| Crystal | Symmetry | Case | Method | Remark | Surface energy σ [J m-2] |
|---|---|---|---|---|---|
| CScSnZr | #186 | (11-20) facet, thickness t = 8.3 Å | HSE06 | doubtful: it includes the strain energy of another functional's geometry | 1.9 |
| AgInTi | #12 | (001) facet, thickness t = 9.6 Å | BEEF-vdW | doubtful: it includes the strain energy of another functional's geometry | 1.0 |
| GeIO6Rb | #149 | (11-20) facet, thickness t = 10.1 Å | SevenNet-0 (machine-learned potential) | - | 0.6 |
| As2Ni7Ta | #139 | (100) facet, thickness t = 5.5 Å | SOGGA | doubtful: it includes the strain energy of another functional's geometry | 2.0 |
| Zr6Al2P | P-62m | (10-10) surface, 19.5 Å film | PBEsol | - | 2.0 |
| SrPd4Bi2 | P42/mnm | (001) surface, 10.9 Å film | optB88-vdW | doubtful: it includes the strain energy of another functional's geometry | 1.0 |
| Cs2H2Pd | #58 | (001) facet, thickness t = 8.1 Å | PBEsol | - | 0.2 |
| α-C2Y | - | (001) facet, thickness t = 15.4 Å | MACE-MPA-0 (machine-learned potential) | - | 1.5 |
| Ag2Ba3Zn4 | #12 | (001) facet, thickness t = 8.9 Å | PBEsol | - | 0.5 |
| Al3Ni2Pd | #123 | (101) facet, thickness t = 5.5 Å | HSE06 | doubtful: it includes the strain energy of another functional's geometry | 2.0 |
| NiCuAl2 | Fm-3m | (110) surface, 6.2 Å film | r²SCAN | - | 1.5 |
| cotunnite-type MnF2 | Pnma | (001) surface, 13.7 Å film | HSE06 | not the ground state; doubtful: the cells may differ in a second way, such as a distortion that only some of them made, so their differences needn't come from the stated change | 0.1 |
| Ba3Ga2Pt7 | #12 | (100) facet, thickness t = 4.6 Å | PBEsol | - | 1.1 |
| CoGeSiTi | #31 | (100) facet, thickness t = 7.6 Å | r2SCAN+rVV10 | doubtful: it includes the strain energy of another functional's geometry | 1.7 |
| ordered InP0.5As0.5 | #123 | (110) facet, thickness t = 5.6 Å | PET-OMAD-S (machine-learned potential) | - | 0.3 |
| Mo4Nb | #87 | (110) facet, thickness t = 15.0 Å | r²SCAN | - | 3.3 |
| Rh8W | #139 | (100) facet, thickness t = 8.1 Å | HSE06 | doubtful: it includes the strain energy of another functional's geometry | 2.7 |
| MgSc2In | Pmmm | (110) surface, 10.3 Å film | vdW-DF-cx | doubtful: it includes the strain energy of another functional's geometry | 1.3 |
| beta-PtO2 | Pnnm | (001) surface, 4.7 Å film | r²SCAN | - | 2.7 |
| Ba2HfOS3 | #71 | (010) facet, thickness t = 5.0 Å | r2SCAN+D3(BJ) | - | 0.7 |
| FeSbSe | #14 | (010) facet, thickness t = 9.0 Å | PBEsol | - | 1.1 |
| Ag5Cu | P-3m1 | (11-20) surface, 8.5 Å film | EAM (force field) | - | 1.1 |
| YTi2Co2 | I4/mmm | (100) surface, 8.2 Å film | SevenNet-0 (machine-learned potential) | - | 1.5 |
| Mo2Nb4W3 | #164 | (10-10) facet, thickness t = 3.9 Å | r2SCAN+SOC | doubtful: it includes the strain energy of another functional's geometry | 3.1 |
| SrCuGaN | P4/nmm | (100) surface, 3.7 Å film | PBEsol | - | 0.9 |
| Cu7GaAl4 | P-1 | (001) surface, 12.6 Å film | HISS | doubtful: it includes the strain energy of another functional's geometry | 1.1 |
| AuAlS2 | R-3m | (10-10) surface, 10.2 Å film | PBEsol | - | 1.1 |
| AsCdK | #129 | (100) facet, thickness t = 4.5 Å | HSE06 | - | 0.4 |
| GeO2 | #62 | (100) facet, thickness t = 9.7 Å | r2SCAN+rVV10 | doubtful: it includes the strain energy of another functional's geometry | 1.4 |
| AlBNb4 | #124 | (101) facet, thickness t = 3.9 Å | PBEsol | - | 2.6 |
| Cu2GeS2Te | #44 | (100) facet, thickness t = 5.9 Å | PBEsol | - | 0.4 |
| Ag3Au2 | #12 | (001) facet, thickness t = 9.1 Å | EAM (force field) | - | 1.1 |